Simulation summary

[r2SCAN] orthorhombic HfTi2Ge (No. 63): electrons per atom (filled shells, Ge 4p) = 3.2, band centre from the Fermi level (filled shells, Ge 4p) = -2.94 eV